Computed values

We ran rev-vdW-DF2 on SiH3SiH2(ads) on (Ni,Si)-terminated NiSi(111) with PF3(ads) already present at 2.6 nm⁻² (supercell area of 1.16 nm²) and found that its Bader charge on the adsorbate (net) is 0.10 e, its adsorption-induced work function change is -0.09 eV and its maximum harmonic vibrational wavenumber of the adsorbate is 2194 cm^-1.
We ran r²SCAN on HSE06 geometries on a complex of scandium on the silicon site and chlorine on the carbon site in 4H-SiC (4H polytype, charge -1, spin 1/2, on the hexagonal site of C and the quasi-cubic site of Si, about C1 symmetry, nucleus: Si with 3 C at 1.83 to 1.84 Å, 1 Cl at 2.38 Å and 3 Si at 2.63 to 2.64 Å, with the most spin) and found that its Voronoi atomic spin population ρ is 0.308 electrons.
When an ordered monolayer of the sulfonic acid C4H10O3S (R-SO3H → RSO3* + H*, R = butyl, H* on a surface anion) on bare wurtzite ZnO(10-10) (2.98 molecules per nm², 1 per cell) is calculated with rev-vdW-DF2 (remark: this kind of calculation missed its lab check), the monolayer thickness (top atom of the uncoated surface to top atom of the molecules, excluding H) is 5.4 angstrom.
When the reaction Ir(C2H4)2(acac)* → Ir(CH3C(O)CC(CH3)O)(C2H4)2* + H* on Ir(111) precovered with 5.6 NH per nm² (1.61 nm² cell, acac: acetylacetonate) is calculated with harmonic transition-state theory on rev-vdW-DF2 (remark: this method missed its lab check on clean surfaces' barriers; the layer has a lower arrangement that the search missed; the layer rearranges into a higher form than its reference, and a lower one may exist; the search may have missed a lower arrangement of the layer; may be too fast, as any rise to the separated fragments isn't counted), the log10 of the forward rate constant in s⁻¹ at 200 °C is 2.7, the log10 of the forward rate constant in s⁻¹ at 300 °C is 4.7, the log10 of the forward rate constant in s⁻¹ at 400 °C is 6.1 and the log10 of the reactive sticking probability at 300 °C, assuming no blocking by the layer is -4.4.
When As on N's site next to a vacancy of N in wurtzite GaN in P63mc (net spin 0 μB at charge +1 and 1 μB at charge 0, in a metastable form at charge +1) is calculated with HISS (remark: such values missed their lab check), the photoluminescence linewidth at 0 K for recombination of a valence-band hole with the defect in charge state 0 is 0.41 eV.
We ran r²SCAN ΔSCF on r²SCAN+rVV10 geometries on a surface W atom (bonded to 10 W, and to B and Cl of the adsorbate; level with the adsorbate-free surface's top heavy atom; one of 2 alike) beside the adsorbed product of the step BCl3 → BCl2* + Cl* on bare W(110) (coverage 0.88 per nm²) (remark: its lab check passed, but had no case like this; the product may have lower forms) and found that its BE(W 4f7/2) relative to the Fermi edge with single-line experimental calibration is 31.26 eV, its binding energy offset of the tungsten 4f7/2 photoemission peak from the substrate's own peak is -0.13 eV, its initial-state component of the W 4f7/2 binding energy shift with respect to the substrate line is 0.02 eV and its final-state (screening) contribution to the W 4f7/2 binding energy shift from the substrate line is -0.15 eV.
We ran r²SCAN+rVV10 on layered hexagonal phase of ZnO with a cobalt cation fraction of 16.7%, constrained to stay flat (cell and ions relaxed to zero stress, single Zn40Co8O48 SQS cell) and found that its mean Bader charge on Zn atoms is 1.31 e, its mean Bader charge on Co atoms is 1.30 e and its mean Bader charge on O atoms is -1.31 e.
We ran RPBE on r²SCAN geometries on vacancy-assisted silver migration in TiSi in Pnma (on the Si site, paired with a V_Si, axes b < c < a) (remark: not checked against measurements; an upper bound; activation energies built on it missed their lab check) and found that its energy barrier for migration parallel to [100] is 2.79 eV, its upper-bound activation energy for migration in three dimensions is 2.80 eV and its maximum saddle-point energy of the dopant-moving jumps, with the lowest dopant–vacancy pair as zero is 2.31 eV.